We ran SevenNet-l3i5 (machine-learned potential) on BaEu4La (P4/mmm) and found that its formation energy is 0.03 eV/atom.
We ran MACE-MPA-0 (machine-learned potential) on ordered Hf0.75Zr0.25B (Cm) and found that its formation energy is -0.74 eV/atom.
When Y4N2S2Se (C2/m) is calculated with HSE06, the formation energy is -2.10 eV/atom.
We ran HSE06 on Ba3Ta2O8 (R-3m) and found that its formation energy is -3.06 eV/atom.
When MgZn3S2Se2 (Pm) is calculated with r²SCAN, the formation energy is -1.08 eV/atom.
We ran SOGGA on InGa2Al3As6 (P3m1) and found that its formation energy is -0.27 eV/atom.
We ran HSE06 on LaGd2Pb9 (P-3m1) and found that its formation energy is -0.42 eV/atom.
We ran vdW-DF3-opt1 on Hf3SSe4Te (P3m1) (remark: doubtful: it includes the strain energy of another functional's geometry) and found that its formation energy is -1.32 eV/atom.
When MgHfIrTl (F-43m) is calculated with rSCAN, the formation energy is -0.27 eV/atom.
When AgGaGeS4 (I-4) is calculated with AM05, the formation energy is -0.40 eV/atom.
Measurements on Rb2TiCl6 (Fm-3m) find a formation enthalpy of -1767 kJ/mol. We ran LDA on Rb2TiCl6 (P-3m1) and found that its formation energy is -2.08 eV/atom.
When AsSb3Se2Te4 (R3m) is calculated with HSE06+D3(BJ) (remark: doubtful: it includes the strain energy of another functional's geometry), the formation energy is -0.13 eV/atom.